We ran RPBE ΔSCF on r2SCAN+rVV10 geometries on a surface Ru atom (bonded to H, 6 Al and 4 Ru, and to C and Ru of the adsorbate; 0.1 Å above the adsorbate-free surface's top heavy atom) beside intact adsorbed Ru(EtCp)2 on clean RuAl(110) surface (coverage 1.00 per nm²) (remark: its lab check passed, but had no case like this; partly dissociated, with a bond stretched by over 18%; its calibration, in a metal, may not carry over; at best metastable, as a reacted form is lower) and found that its Fermi-referenced Ru 3d5/2 XPS binding energy calibrated to a single measured peak is 278.99 eV.

When a surface Ru atom (bonded to 2 H and 9 Ru, and to C of the adsorbate; 0.1 Å above the adsorbate-free surface's top heavy atom) beside intact adsorbed 3-hexyne on Ru(0001) with 1 ML of H in fcc sites (coverage 0.99 per nm²) is calculated with PBEsol ΔSCF on r2SCAN+rVV10 geometries (remark: its lab check passed, but had no case like this; at best metastable, as a reacted form is lower; a bond of the surface opens), the Fermi-referenced Ru 3d5/2 XPS binding energy calibrated to a single measured peak is 279.92 eV and the EB(Ru 3d5/2) − EB(substrate Ru 3d5/2) is -0.08 eV.

We ran r2SCAN ΔSCF on r2SCAN+rVV10 geometries on a Ru atom (bonded to 4 O) of intact adsorbed RuO4 on O-terminated TiN(111) (1 ML of O on the sites of the next N layer, with H on one third of the O atoms) (coverage 1.08 per nm²) (remark: its lab check passed, but had no case like this; an idealized termination; partly dissociated, with a bond stretched by over 18%; its calibration, in a metal, may not carry over; a bond of the surface opens; less sure for a transition metal in a compound) and found that its Fermi-referenced Ru 3d5/2 XPS binding energy calibrated to a single measured peak is 281.82 eV.

When a Ru atom (bonded to 4 O, and to Ni of the surface) of intact adsorbed RuO4 on clean NiSi(010) surface (indexed in Pnma with b as the shortest axis) (coverage 0.89 per nm²) is calculated with r2SCAN ΔSCF on r2SCAN+rVV10 geometries (remark: its lab check passed, but had no case like this; the thin slab distorts; the surface is metastable, as it has a lower form; partly dissociated, with a bond stretched by over 18%; its calibration, in a metal, may not carry over; at best metastable, as a reacted form is lower; about the mean of a spin-split line; less sure for a transition metal in a compound), the Fermi-referenced Ru 3d5/2 XPS binding energy calibrated to a single measured peak is 280.87 eV.

When a Ru atom (bonded to 4 O) of intact adsorbed RuO4 on p(2×1)-O/Mo(110) (0.5 ML, threefold hollow) (coverage 0.89 per nm²) is calculated with RPBE ΔSCF on r2SCAN+rVV10 geometries (remark: its lab check passed, but had no case like this; partly dissociated, with a bond stretched by over 18%; its calibration, in a metal, may not carry over; at best metastable, as a reacted form is lower; a bond of the surface opens; less sure for a transition metal in a compound), the Fermi-referenced Ru 3d5/2 XPS binding energy calibrated to a single measured peak is 281.05 eV.